Calculated properties

At the r2SCANh level, Be8Cd8Si16BiAs31 [P1] shows a calculated band gap including spin-orbit coupling of 1.63 eV, a volumetric mass density of 4.77 g cm⁻³ and a decomposition energy ΔEd (compound minus competing phases) of 59 meV per atom.

According to r2SCAN+rVV10, the (211) surface of TaW7 [Im-3m] has a surface energy of 4.09 J m⁻².

According to HSE06 hybrid DFT, InGa2Sb3 [Cc] has a calculated band gap Eg of 0.65 eV.

At the r2SCAN meta-GGA level, a potassium interstitial in monoclinic SrBiO3 shows a ΔV on adding one K atom of 28.7 Å3 and a change in the cell's net magnetic moment due to a single potassium interstitial of 0.00 μ_B.

At the r2SCAN+rVV10 level, LaAsO4 [I4_1/a] shows a formation enthalpy of -2.66 eV atom⁻¹. Measurements on LaAsO4 (P21/c) find a formation enthalpy of -1556.9 kJ/mol (298 K).

According to the study of a defect (r2SCAN, against HSE06's band edges), a nickel interstitial in ordered Sr0.75Ca0.25O [Pm-3m] has a formation energy of the defect with the Fermi level at mid-gap, under growth conditions that favour it of 3.41 eV and an interstitial incorporation energy of nickel from its elemental phase, with the Fermi level at the centre of the band gap of 3.41 eV.

At the r2SCAN+rVV10 level, AgGaGeSe4 [I-4] shows a formation energy of the most stable exchange antisite pair of 0.35 eV.

According to r2SCAN+rVV10, Hg3Cd8OsTe12 [P1] has a largest atomic magnetic moment of 0.98 μ_B, a spontaneous magnetization of 0.00 T and a magnetic energy difference ΔE = E_other − EFM (lowest-energy other order) of -12 meV per magnetic atom.

According to r2SCAN meta-GGA, the (111) surface of CaBi4O9 [P2/c] has a surface energy of 0.50 J m⁻².

At the a learned potential (on structures that it relaxed and DFT didn't) level, B1 YAs (ion: As, by: vacancy, directions: 1) shows an Em(V_As) along the lowest-barrier path (MLIP) of 2.94 eV.

At the r2SCAN meta-GGA level, the (001) facet of Cr3AlB4 [Pmmm] shows a r2SCAN-calculated hydrogen adsorption energy ΔE_H of -0.466 eV.

According to the study of doping limits (r2SCAN, against HSE06's band edges), orthorhombic Sr2Si [Pnma] has an E_CBM − E_pin for n-type doping of -0.702 eV and an EF − EV at the p-type doping limit of -0.03 eV.

At the r2SCAN+rVV10 level, AgNb2Te4 [C2/m] shows a calculated band gap Eg of 0.00 eV.

According to r2SCAN meta-GGA, Y3GaN2 [P63/mmc] has a formation enthalpy of -1.44 eV atom⁻¹.

At the r2SCAN meta-GGA level, SmTaN2 [Pnma] shows a formation enthalpy of -1.55 eV atom⁻¹.

According to r2SCAN+rVV10, Cu2CdSnS4 [I-4] has a cell volume per atom of 20.9 Å^3/atom.

According to r2SCAN meta-GGA, BaIrO3 [Cmcm] has a formation enthalpy of -1.79 eV atom⁻¹.

At the DD-RSH-CAM level, β-Al2TiO5 shows a calculated band gap Eg of 6.60 eV.

At the r2SCAN meta-GGA level, Nb2Be3Al [P6_3/mmc] shows a volumetric mass density of 5.25 g cm⁻³, a decomposition energy ΔEd (compound minus competing phases) of -4 meV per atom, a cohesive energy per atom of 4.97 eV atom⁻¹ and an electronic DOS g(EF) of 0.47 per eV per atom.

According to r2SCAN meta-GGA, YNi9Zn2 [P4/mbm] (remark: the magnetic order is undecided) has a largest atomic magnetic moment of 0.63 μ_B, a spontaneous magnetization of 0.35 T, an absolute DOS spin polarization at EF of 58 % and a magnetic energy difference ΔE = E_other − EFM (lowest-energy other order) of 3 meV per magnetic atom.

According to r2SCAN, for its lowest face, Ti6CSe2 [C2/m] has a surface formation energy per unit area of 1.16 J m⁻² and a WF of 4.02 eV.

According to r2SCAN meta-GGA, Bi15FeV16O64 [I-4m2] has a cell volume per atom of 14.1 Å^3/atom.

According to r2SCAN, harmonic, BaPd3Hg2 [P6/mmm] (element: Ba) has a minimum optical phonon frequency at q = 0 (r2SCAN, imaginary given as negative) of -10 cm-1, a r2SCAN frequency of the highest-lying Γ phonon before the LO-TO correction of 184 cm-1, a lowest cell-doubling phonon frequency (r2SCAN, negative if imaginary) of -12 cm-1, a max. imag. phonon freq. (r2SCAN, listed as negative, 0 if none) of -12 cm-1 and a r²SCAN maximum phonon frequency ω_max of 192 cm-1.

According to r2SCAN meta-GGA, Zr2AlGe [Amm2] has a cell volume per atom of 19.2 Å^3/atom.

At the r2SCAN meta-GGA level, the (11-20) facet of Y2In [P6_3/mmc] shows a WF of 3.39 eV.

According to r2SCANh, ordered AgCd0.5Zn1.5GaS4 [P1] has a formation enthalpy of -0.82 eV atom⁻¹.

At the r2SCAN meta-GGA level, Ti6AlSi [P-6m2] shows a total magnetic moment per atom of 0.00 μ_B/atom.

At the r2SCAN+rVV10 level, the (111) surface of NiGa3(NO2)4(NO3)16 [P1] (remark: may be polar) shows a surface energy of 0.27 J m⁻².

At the DFT (PBEsol) level, BaCu10P4 [C2/m] shows a volumetric mass density of 7.19 g cm⁻³, a decomposition energy ΔEd (compound minus competing phases) of 13 meV per atom and an electronic DOS g(EF) of 0.25 per eV per atom.

At the r2SCAN+rVV10 level, the (100) facet of ordered ZnSnSb0.5P1.5 [C2] shows a surface energy of 0.82 J m⁻².

According to r2SCAN meta-GGA, a neutral Ir vacancy in La4IrAg [F-43m] has a vacancy-induced change in total magnetic moment of 0.00 μ_B.

At the r2SCAN meta-GGA level, rocksalt TiO shows a largest atomic magnetic moment of 0.83 μ_B, a spontaneous magnetization of 0.00 T, an absolute DOS spin polarization at EF of 0.00 % and a magnetic energy difference ΔE = E_other − EFM (lowest-energy other order) of -39.4 meV per magnetic atom.